Calculated properties

- Li8SiGeO8 (Amm2), -0.8% uniaxial strain along [010]: GLLB-SC (remark: doubtful) mh* (harmonic average over directions) 2.894 m_e